Simulation summary

Q: What does r2SCAN+rVV10 give for the reaction HfCp(OMe)3 → Hf(C5H5)(OMe)2* + OMe* (HfCp(OMe)3 = (cyclopentadienyl)trimethoxohafnium) on bare TiN(100) (1.16 nm² cell) (remark: crowded by its periodic images)?
A: The Bader partial charge on the reacting Ti atom in the transition-state structure is 1.85 e, the Bader partial charge on the reacting Hf atom in the transition-state structure is 2.22 e and the Bader partial charge on the reacting O atom in the transition-state structure is -1.21 e.